Compound; Symmetry; System; Functional; Remark; E_surf [J/m^2]
rhombohedral Mo4Ti3; R-3m, no. 166; (01-15) surface plane; r2SCAN; -; 2.6
orthorhombic ordered CuAlTe1.5Se0.5; Pmn2_1, no. 31; (010) surface plane; r²SCAN+rVV10; -; 0.3
tetragonal Ba3Cu2O5Sc2Te2; I4/mmm, no. 139; (101) surface plane; r2SCAN; -; 0.7
orthorhombic CO3Tl; Cmcm, no. 63; (131) surface plane; PBEsol; perhaps lowered by a distortion; 0.0
orthorhombic SSe2Zn3; Cmc2_1, no. 36; (110) surface plane; r²SCAN+rVV10; -; 0.5
orthorhombic Al2HfO5; Pbam, no. 55; (101) surface plane; r2SCAN; -; 1.6
orthorhombic Ni2Rh3Ta10; Pnnm, no. 58; (001) surface plane, spin-unpolarized; r2SCAN; -; 2.7
cubic Li2PtSn; F-43m, no. 216; (221) surface plane; r2SCAN; -; 0.9
PbCu4Au3O12; P2; (101) surface; r2SCAN; -; 0.9
tetragonal ordered HfZnGe0.5Si0.5; I4mm, no. 107; (110) surface plane; r2SCAN; -; 1.2
Ti3Co4Be7Si; R-3m; (01-18) surface; r2SCAN; -; 2.3
orthorhombic FeMnZr; Imma, no. 74; (031) surface plane; r2SCAN; -; 2.2
trigonal CNTaZn; P3m1, no. 156; (01-11) surface plane; r2SCAN; -; 1.2
tetragonal Ge2SiVW4; I4/mcm, no. 140; (110) surface plane; PBEsol; -; 2.2
rhombohedral Re3V2W3Zr4; R-3m, no. 166; (11-20) surface plane; r2SCAN; -; 3.1
Re3Pt4; P63/m; (0001) surface; r2SCAN; -; 2.3
Li2MgGeSe4; I-42m; (112) surface; r²SCAN+rVV10; -; 0.6
Li7AsO2; Fd-3m; (210) surface; r2SCAN; perhaps lowered by a distortion; 0.5
orthorhombic Al2As4GeMg; Pmn2_1, no. 31; (110) surface plane; r²SCAN+rVV10; -; 0.8
orthorhombic Bi2NiPb; Pnma, no. 62; (103) surface plane, spin-unpolarized; PBEsol; -; 0.3
Y2Pd; I4/mcm; (211) surface; r2SCAN; -; 1.0
monoclinic Li12Nb4O17; Cm, no. 8; (010) surface plane; r2SCAN; -; 0.8
tetragonal Al6P4Se8SiZn3; I-4, no. 82; (103) surface plane; r2SCAN; -; 0.8
tetragonal La2O2Te; I4/mmm, no. 139; (001) surface plane, different surface termination; r²SCAN+rVV10; may be polar; 1.8